Simulation summary

* BaAl₂ZrO₆ in P4/mmm, No. 123: optB88-vdW mean atomic volume 10.6 Å^3/atom
* C6H6B2F2O4 in P-1: ωB97X theoretical energy band gap 9.10 eV
* LuCoC₂ in P4/nmm, No. 129: mBEEF (remark: doubtful: it includes the strain energy of another functional's geometry) formation enthalpy -0.30 eV/atom
* Cu₇Pb in Fm3̄m, No. 225: SevenNet-0 (machine-learned potential) formation enthalpy 0.22 eV/atom
* CrSeSO8 in Cm: rev-vdW-DF2 net magnetic moment μ 0.18 μ_B/atom
* InAl₂BAs₄ in Cm, No. 8: LAK conduction-band effective mass 0.21 m_0
* PbSi₂C₂ in R3m, No. 160: TM (remark: doubtful: it includes the strain energy of another functional's geometry) formation enthalpy 0.46 eV/atom
* Co₆BGa₂ in P6̄2m, No. 189: PET-OMat-S (machine-learned potential) elastic stiffness c44 111.7 GPa, ν_H 0.339, longitudinal wave speed c_L in a polycrystal 5.501 km s⁻¹, polycrystalline shear wave velocity 2.718 km s⁻¹, Debye temperature from elastic constants 408.9 K
* Zr₄CuNi in I422, No. 97: DFT-r2SCAN density of states N(E) averaged over approximately E_F ± 0.2 eV 1.007 states/eV per atom, shear modulus (VRH average) 15.98 GPa, polycrystalline Young's modulus (Hill) 45.87 GPa, elastic stiffness c11 154.9 GPa, elastic stiffness c12 120.7 GPa, elastic stiffness c13 95.36 GPa
* CaNiBr6 in R-3: DFT-PBEsol minimum optical phonon frequency ω_min at the Γ point (imaginary modes negative) 48.56 cm^-1
* B19 WIr: DFT-r2SCAN polycrystalline shear wave velocity 3.074 km s⁻¹, Debye temperature from elastic constants 413.9 K
* NaPrRuH₆ in F4̄3m, No. 216: SevenNet-0 (machine-learned potential) formation enthalpy -0.55 eV/atom
* andalusite (Al₂SiO₅), at 4 GPa: DFT-HSE06 photon energy at which the absorption coefficient reaches 10 μm⁻¹ 8.883 eV, reflectance R at λ = 589 nm 5.088 %, refractive index n (λ = 589 nm) 1.583, k (589 nm) 0.000, refractive index n (λ = 193 nm) 1.695, k (193 nm) 0.000; vs measured: Al2SiO5 (andalusite, Pnnm) at ambient pressure: refractive index = 1.639
* LiCu₂TaSeS₃ in Ima2, No. 46: DFT-HSE06 theoretical energy band gap 2.75 eV
* La₆LuGaO in F4̄3m, No. 216: DFT-PBEsol density of states N(E) averaged over approximately E_F ± 0.2 eV 1.317 states/eV per atom
* ordered Mg₂Cd₀.₅Hg₀.₅SnSe₄ in Pm, No. 6, in the Mg₄CdHgZn₂Se₈ lattice: DFT-PBEsol (remark: doubtful: the gap is so narrow that the bands may be crossed or inverted) theoretical lowest direct band-gap energy E_dir 0.408 eV
* TiMnSb in P4/nmm, No. 129, shear strain of +3.38% between the [001] and [100] directions: SevenNet-l3i5 (machine-learned potential) elastic strain energy 0.633 meV atom⁻¹, shear component of the stress tensor 0.347 GPa
* Pt₂Ge₃Se₅ in R3̄m, No. 166: rev-vdW-DF2 (remark: doubtful) density of states N(E) averaged over approximately E_F ± 0.2 eV 0.456 states/eV per atom
* CdScPdNi in F4̄3m, No. 216: DFT-HSE06 theoretical energy band gap 0.00 eV
* K₂NaUI₆ in Fm3̄m, No. 225: SOGGA (remark: doubtful: it includes the strain energy of another functional's geometry) formation enthalpy -1.12 eV/atom
* Co₃Al₄ in I4/mmm, No. 139, -0.75% biaxial strain parallel to (001): DFT-r2SCAN net magnetic moment μ 0.51 μ_B/atom
* YGaB₂O₆ in R3̄, No. 148: DFT-r2SCAN conduction-band effective mass 0.66 m_0
* Ni₃In₂Te₂ in C2/m, No. 12, +0.5% biaxial strain parallel to (100): TM density of states N(E) averaged over approximately E_F ± 0.2 eV 0.488 states/eV per atom
* Ir2NiSi2 in P3m1: DFT-r2SCAN density 11.10 g/cm^3, average nearest-neighbor distance 2.404 angstrom, lattice parameter along the a axis 3.738 angstrom, average nearest-neighbor distance at the 8-coordinate Ir site 2.497 angstrom